Simulation summary

formula, space group, system, functional, remark, net spin on the atom (in its Voronoi cell) [electrons]
4H-SiC, -, "Si-site Os (Os_Si), 4H polytype, charge +1, spin 1/2, on the quasi-cubic site of Si, about Cs symmetry, nucleus: Si with 4 C at 1.87 to 1.90 Å, 3.14 Å from the atom with the most spin, mean of 2 alike", PBEsol on HSE06 geometries, -, 0.017
monoclinic HfO2, P21/c, "In on Hf's site next to interstitial H, charge -1, spin 1/2, about C1 symmetry, nucleus: Hf with 7 O at 2.04 to 2.24 Å, 3.54 Å from the atom with the most spin", PBEsol on HSE06 geometries, this charge is never the stable one, 0.016
HfZrO4, Pc, "H–La complex (H_i–La_Zr), polar orthorhombic phase, Hf and Zr in alternate (001) planes, charge -1, spin 1/2, about C1 symmetry, nucleus: Zr with 7 O at 2.08 to 2.21 Å, 3.29 Å from the atom with the most spin", PBEsol on HSE06 geometries, this charge is never the stable one, 0.140
monoclinic ZrO2, -, "vacancy–Ti complex (Vac_O–Ti_Zr), charge -1, spin 1/2, on the O site with 3 Zr at a mean 2.09 Å, about C1 symmetry, nucleus: Ti with 6 O at 2.04 to 2.40 Å, part of the defect and with the most spin", r2SCAN on HSE06 geometries, -, 1.057